{"formula": "(2×1)-reconstructed Si(100) surface with each dimer atom capped by a single H", "case": "etch step (*Si)2(*SiH)SiH + H(g) → (*Si)2SiH2 + *SiH (H• breaking the Si-Si dimer bond; doped with P; P in place of a subsurface Si, two bonds from the site), simulation cell of 1.18 nm²", "xc": "r²SCAN+rVV10", "remark": "a state is metallic, and so sensitive to the k-mesh; the radical is already chemically bound", "zero-point correction to the adsorption energy before reaction [eV]": 0.06}
{"formula": "clean (110) surface of molybdenum", "case": "Br atom (bonded to Ti, and to 2 Mo of the surface; one of 2 alike) of intact adsorbed TiBr4, adsorbed at an areal density of 0.89/nm²", "xc": "RPBE ΔSCF on r²SCAN+rVV10 geometries", "remark": "not checked against measurements; partly dissociated, with a bond stretched by over 18%; at best metastable, as a reacted form is lower", "core-level Br 3d5/2 binding-energy shift (relative to Br bonded to Ti in gaseous TiBr4, after adding the adsorbate-free surface's work function) [eV]": -1.74}
{"formula": "monoclinic HfO2", "sg": "P2_1/c, No. 14", "case": "Si at the Hf position next to Li in an interstitial position, charge +1, atom: O with 1 Si at 1.80 Å, 1 Li at 1.99 Å and 2 Hf at 2.30 to 2.34 Å, 1.8 Å from the defect", "xc": "HSE06 ΔSCF on r²SCAN geometries", "remark": "such values missed their lab check", "core-level O 1s binding-energy shift (relative to the same site in the perfect crystal) [eV]": 0.55, "core-level O 1s binding-energy shift (relative to the mean over O's sites in the perfect crystal) [eV]": 0.29}
{"formula": "Ru(0001) surface with a 1/4 ML p(2×2) oxygen adlayer in hcp hollow sites", "case": "surface O atom (bonded to 3 Ru, and to In of the adsorbate; 0.1 Å above the adsorbate-free surface's top heavy atom) beside the adsorbed product of the step InMe3 → InMe2* + Me*, adsorbed at an areal density of 0.99/nm²", "xc": "r²SCAN+rVV10", "remark": "the product may have lower forms", "shortest bond length O-Ru [Å]": 2.07, "longest bond length O-Ru [Å]": 2.08, "bond length O-In (to the adsorbate) [Å]": 2.15}
{"formula": "amorphous Ga-Zn mixed oxide with a molar Ga-to-Zn ratio of 1:5", "case": "O atom (bonded to 1 Ga and 3 Zn; 2.94 Å from the defect) at interstitial H (charge +1; as a hydroxyl; nearest metals Zn at 2.5 Å, Zn at 2.5 Å, Zn at 2.6 Å, Zn at 2.8 Å and Zn at 2.9 Å)", "xc": "r²SCAN", "remark": "such values missed their lab check; a learned potential made the glass; includes a lasting rearrangement of the glass", "quadrupole coupling C_Q of ¹⁷O [MHz]": -3.09, "field-gradient asymmetry η": 0.25}
{"formula": "interstitial H close to the interface of Al2O3 on the In-terminated (001) surface of InP", "case": "9.1 Å into the InP from interface 1, the upper cation-terminated (001) face of InP against Al2O3, bonded to 1 P at charge +1, bonded to 1 In at charge -1", "xc": "TASK", "remark": "one site in one model; a metastable level in HSE06; the same calculation in HSE06 missed its lab check", "transition level above valence band of InP (+1/0) [eV]": 1.45}
{"formula": "Ba-doped polar orthorhombic ZrO2 (Pca2₁) with Ba on 6.25% of cation sites and charge-compensating vacancies on 3.12% of O sites", "case": "(001) layer, 0% biaxial strain, one quasi-random Zr30Ba2O62 structure, lowest polarization-inversion path found with no constraint on the path, 32 formula units", "xc": "r²SCAN+rVV10", "remark": "not checked against measurements", "switching barrier [meV per formula unit]": 23.0}
{"formula": "monoclinic ZrO2", "sg": "P2_1/c, No. 14", "case": "Y at the Zr position, net magnetization 2 μB (q = +1), 1 μB (q = 0), metastable geometry for q = 0", "xc": "HISS", "remark": "the same atoms are lower as another defect; such values missed their lab check", "relaxation energy (charge 0, from the geometry of charge +1) [eV]": 1.52}
{"formula": "adsorbed SiF3 on Si-terminated TaSi2(10-12) carrying 3.9 pre-adsorbed Cl per nm²", "case": "in-plane cell area 1.53 nm²", "xc": "RPBE//rev-vdW-DF2", "remark": "the same calculation in rev-vdW-DF2 missed its lab check on clean surfaces", "formation energy (against HF(g), SiH4(g) and H2(g)) [eV]": -3.47, "change in adsorption energy from the clean surface (positive if weaker) [eV]": 0.14}
{"formula": "bare Co(0001)", "case": "surface Co atom (bonded to 9 Co, and to C and Al of the adsorbate; 0.1 Å above the adsorbate-free surface's top heavy atom) beside intact adsorbed AlEt3, coverage 1.19 per nm²", "xc": "r²SCAN+rVV10", "remark": "partly dissociated, with a bond stretched by over 18%; at best metastable, as a reacted form is lower", "shortest bond length Co-Co [Å]": 2.42, "longest bond length Co-Co [Å]": 2.54, "bond length Co-C (to the adsorbate) [Å]": 2.12, "bond length Co-Al (to the adsorbate) [Å]": 2.45}
{"formula": "In-Ga-Zn oxide (amorphous, 1:3:2 metal atomic ratio)", "case": "O atom (bonded to 1 In, 1 Ga and 2 Zn; 3.05 Å from the defect) at an O vacancy (charge +2; the missing O was bonded to 1 In, 2 Ga and 1 Zn; nearest metals In at 2.0 Å, Ga at 2.3 Å, Zn at 2.4 Å, Ga at 2.4 Å and In at 2.7 Å)", "xc": "LAK on r²SCAN geometries", "remark": "such values missed their lab check; a learned potential made the glass; includes a lasting rearrangement of the glass", "quadrupole coupling C_Q of ¹⁷O [MHz]": 2.86}
{"formula": "gas-phase silylation reaction VCl4 + Si2Cl6 → V(SiCl3)Cl3 + SiCl4", "xc": "PW6B95-D3(BJ)//ωB97X-D3(BJ)", "remark": "not checked against measurements", "activation enthalpy at 298 K (from separated reactants, doublet path) [kJ/mol]": 191.8}
{"formula": "Pt2Si", "sg": "I4/mmm, No. 139", "case": "freestanding 0.81 nm (112) film, 4-layer slab at 300 K, current in the [11-1] direction, from site projections within atomic spheres", "xc": "r²SCAN", "share of the ballistic conductance (layer 1 from the top, Pt/Si) [%]": 28.3, "share of the ballistic conductance (layer 2 from the top, Pt/Si) [%]": 21.7}
{"formula": "alpha-quartz SiO2", "sg": "P3_221, No. 154", "case": "Zr at the Si position next to a native O interstitial, net magnetization 1 μB (q = -1), 0 μB (q = -2), metastable geometry for q = -2", "xc": "r²SCAN", "remark": "the carrier changes its orbital on the way; one vibration describes it poorly; such barriers missed their lab check, and real ones can be far lower", "classical capture barrier from the configuration-coordinate curves (electron capture at charge -1) [eV]": 0.30, "Marcus capture barrier (electron capture at charge -1) [eV]": 0.10}
{"formula": "bare TiN(100) surface", "case": "Ti atom (in Cl3Ti; bonded to 3 Cl, and to N and Ti of the surface) of the adsorbed product of the step TiCl4 → TiCl3* + Cl*, adsorbed at an areal density of 0.86/nm²", "xc": "r²SCAN on r²SCAN+rVV10 geometries", "remark": "not fully relaxed in its magnetic state; the product may have lower forms; may include a change of magnetic state", "Bader charge of Ti (with the core hole, counting its charge) [e]": 1.30, "local spin moment of Ti (with the core hole) [μB]": 2.17, "adsorbate's gain of Bader electrons with the core hole (which overstates the charge transfer)": 1.33}
{"formula": "Hf–O bond cleavage of the Hf(OH)3–OZr(OH)3 cluster (a doped/mixed HfO2 model) by HF2⁻ in water", "case": "3 extra explicit H2O, [etchant] = 1 M, incoming ligand coordinates to the metal first", "xc": "ωB97M-V/SMD//B3LYP-D4", "remark": "this method missed its lab check; includes the metal's uptake of water; the metal may hold too few waters; forms with a further bridge, which can be much lower, were left out", "electronic energy of the first transition state relative to the separated reactants (Hf-F forms and H transfer) [kJ/mol]": -145.8, "electronic energy of the first intermediate relative to the separated reactants (with the bond whole and a new group other than water on the metal) [kJ/mol]": -224.8, "electronic energy of the second transition state relative to the separated reactants (Hf-F forms) [kJ/mol]": -185.7, "electronic energy of the third transition state relative to the separated reactants (Hf-O breaks) [kJ/mol]": -201.8}
{"formula": "amorphous In-Ga mixed oxide with a molar In-to-Ga ratio of 1:2", "case": "O atom (bonded to 3 In and 1 Ga; 3.18 Å from the defect) at interstitial H (charge -1; as H on metal; nearest metals Ga at 1.6 Å, Ga at 2.0 Å, Ga at 2.9 Å, Ga at 3.0 Å and In at 3.1 Å)", "xc": "HSE06 on r²SCAN geometries", "remark": "such values missed their lab check; a learned potential made the glass; usually not the lowest form at this charge; the sign means little, as η is near 1", "quadrupole coupling C_Q of ¹⁷O [MHz]": 2.25}
{"formula": "rearranged form of bare β-Si3N4(0001), after adsorbing 9.3 Cl per nm²", "case": "reaction 1/2 Cl2(g) → Cl(surface), 1.50 nm² cell", "xc": "HSE06//r²SCAN+rVV10", "remark": "not checked against measurements; a rebuilt layer, which a real surface needn't reach; its edge-sharing tetrahedra may be unusually reactive", "mean reaction energy (from zero up to this coverage) [eV]": -1.53, "mean reaction energy (from 5.3 per nm² up to this coverage) [eV]": -0.72}
{"formula": "CdMg3Te4", "sg": "P-43m, No. 215", "case": "Y at the Mg position, chemically ordered alloy", "xc": "r²SCAN+rVV10 with HSE06 band edges", "remark": "the carriers may be the host's own; a further charge may be stable; this method missed its lab check", "highest stable charge [e]": 1}
{"formula": "clean Si-Co-Si trilayer-terminated CoSi2(111)", "case": "intact adsorbed SiH3, adsorbed at an areal density of 0.91/nm²", "xc": "r²SCAN on r²SCAN+rVV10 geometries", "work function with the adsorbate [eV]": 4.96}
{"formula": "bare wurtzite ZnO(10-10)", "case": "C atom (in C2H6In; bonded to 3 H and In; one of 2 alike) of the adsorbed product of the step InMe3 → InMe2* + Me*, coverage 0.75 per nm²", "xc": "HSE06 ΔSCF on r²SCAN+rVV10 geometries", "remark": "not checked against measurements; the product may have lower forms", "core-level C 1s binding-energy shift (relative to C bonded to 3 H and In in gaseous InMe3) [eV]": -0.30}
{"formula": "Mo_i in amorphous CaMgSi2O6", "case": "defect charge +4, E_F at mid-gap, mean over cells (lowest-energy site in each)", "xc": "HSE06 on r²SCAN geometries", "remark": "not checked against measurements; a learned potential made the glass", "solution energy (against a free Mo atom) [eV]": -3.59}
{"formula": "amorphous InGaZnO4 (cooled at 3 K/ps)", "case": "Ga atom (neighbours O at 1.84, 1.87 and 1.89 Å; H at 1.52 Å; nearest metal Zn at 2.97 Å; 1.52 Å from the defect) at an O vacancy with one H 3.7 Å away (charge -1; as H on metal; the missing O was bonded to 1 In, 1 Ga and 2 Zn; the metals nearest to the vacant site are Ga at 1.2 Å, Ga at 1.7 Å, Ga at 2.8 Å, Zn at 3.0 Å and In at 3.3 Å)", "xc": "r²SCAN ΔSCF", "remark": "not checked against measurements; a learned potential made the glass; it may ionize in a larger cell; metals trap two of the electrons, and in HSE06 such forms are almost never as stable as charge +1; without the cell's charged background, about 0.2 eV higher per unit of positive charge", "core-level Ga 2p binding-energy shift (relative to its element's mean in the defect-free film) [eV]": 0.02}
{"formula": "Ta5N6", "sg": "P6_3/mcm, No. 193", "case": "F hopping between interstitial positions", "xc": "RPBE on rescaled r²SCAN geometries", "remark": "not checked against measurements; the real crystal is probably full of vacancies, unlike this ideal one", "migration barrier for diffusion along [001] (without zero-point energy) [eV]": 2.25, "migration barrier for diffusion along [001] (with zero-point energy from r2SCAN) [eV]": 2.27}
{"formula": "initially bare α-MoO3(010), after replacing 3.1 O per nm² by S", "case": "surface area of 1.29 nm² per cell", "xc": "r²SCAN+rVV10", "remark": "the slab may be too thin", "highest occupied level of the slab's upper half (relative to vacuum) [eV]": -7.80, "lowest unoccupied level of the slab's upper half (relative to vacuum) [eV]": -5.89}
{"formula": "ZnF2(110)", "case": "ligand transfer F* + GeCl4 → Cl* + GeFCl3, which hands Cl to a top Zn atom (originally bonded to 5 F), surface area of 1.65 nm² per cell", "xc": "transition-state theory on HSE06-D3(BJ)//r²SCAN+rVV10", "remark": "r2SCAN+rVV10 missed its lab check on barriers; the products lie above the transition state", "log10 of the rate of crossing the barrier in s⁻¹ (from the gas at 1 Torr, per free site, 150 °C)": 2.7, "log10 of the rate of crossing the barrier in s⁻¹ (from the gas at 1 Torr, per free site, 250 °C)": 2.3, "log10 of the rate of crossing the barrier in s⁻¹ (from the gas at 1 Torr, per free site, 350 °C)": 2.1, "log10 of the rate constant of crossing the barrier in s⁻¹ (from the adsorbed state, 150 °C)": 5.6, "log10 of the rate constant of crossing the barrier in s⁻¹ (from the adsorbed state, 250 °C)": 6.8, "log10 of the rate constant of crossing the barrier in s⁻¹ (from the adsorbed state, 350 °C)": 7.6}
{"formula": "2H-WSe2", "case": "Nb at the W position next to H in an interstitial position, 2H polytype, at the measured lattice, charge 0, C2v symmetry, local vibrational mode: the 3rd highest of 4", "xc": "r²SCAN", "harmonic wavenumber [cm-1]": 802, "harmonic wavenumber (D in place of the defect's H) [cm-1]": 570}
{"formula": "a shorted capacitor of polar (Pca21) HfO2 (001) between W(110) electrodes", "case": "8 cation planes thick, bcc W strained to fit the film, abrupt single-domain model, polarization counted from cubic fluorite, with 1/2 O added for each outermost cation at its top interface, polarized toward the top interface", "xc": "RPBE on r²SCAN+rVV10 geometries", "remark": "not checked against measurements", "shift of the top interface's electron barrier from the stoichiometric interface's [eV]": -0.20}
{"formula": "the aqueous oxidation of the Ge-Si bond of GeH(SiH3)2-SiH3 (a cluster model of SiGe) by H2SO5", "case": "3 further explicit waters, etchant at 1 mol/L, its parts already together, one-step oxidation", "xc": "ωB97M-V/SMD//B3LYP-D4", "remark": "this method missed its lab check; probably too high, as this functional overestimates saddles with a long O-O bond; ωB97M-V's barriers for Ge and SiGe are far above those from measured etch rates", "gas-phase electronic part of the Gibbs energy barrier at 25 °C [kJ/mol]": 73.2, "continuum solvation part of the Gibbs energy barrier at 25 °C [kJ/mol]": 15.6, "zero-point part of the Gibbs energy barrier at 25 °C [kJ/mol]": -3.2, "thermal enthalpy part of the Gibbs energy barrier at 25 °C [kJ/mol]": 2.2, "entropic (-TΔS) part of the Gibbs energy barrier at 25 °C [kJ/mol]": 46.6}
{"formula": "hydroxylated (001) face of anatase-phase TiO2 bearing 4.7 terminal OH groups per square nanometer", "case": "surface Ti atom (bonded to 5 O, and to S of the adsorbate; 1.6 Å below the adsorbate-free surface's top heavy atom) beside intact adsorbed MeSH, adsorbed at an areal density of 0.78/nm²", "xc": "HSE06 ΔSCF on r²SCAN+rVV10 geometries", "remark": "its lab check passed, but had no case like this; the real surface's full reconstruction is left out; less sure for a transition metal in a compound", "core-level Ti 2p3/2 binding-energy shift (relative to the substrate's own line) [eV]": -0.28}
{"formula": "bare Cu(100)", "case": "ordered monolayer of the alcohol C8H18O (R-OH → RO* + ½ H2, R = octyl), 4.51 molecules per nm², 2 per cell", "xc": "r²SCAN+rVV10 on rev-vdW-DF2 geometries", "remark": "not checked against measurements", "reaction energy per molecule (from the uncoated surface and the gas, negative if favourable) [eV]": -1.23, "work function of the uncoated surface [eV]": 4.65}
{"formula": "HfF4(100)", "case": "ligand transfer F* + SiCl2(CH3)2 → Cl* + SiFCl(CH3)2, which hands Cl to a top Hf atom (originally bonded to 6 F), surface area of 1.52 nm² per cell", "xc": "RPBE//r²SCAN+rVV10", "remark": "r2SCAN+rVV10 missed its lab check on barriers; a more strongly bound state lies off this path", "overall barrier (largest rise from any state to a later one, desorption included) [eV]": 1.23}